Calculated properties

bare (111)-oriented copper surface, P atom (bonded to 3 O and C) of intact adsorbed BuPO3H2, θ = 0.67 nm⁻² by r2SCAN+rVV10 -> shortest P–O bond length 1.49 Å, length of the longest phosphorus–oxygen bond 1.58 Å, P–C bond length 1.78 Å, height along the surface normal, measured from the adsorbate-free slab's topmost heavy atom 3.2 Å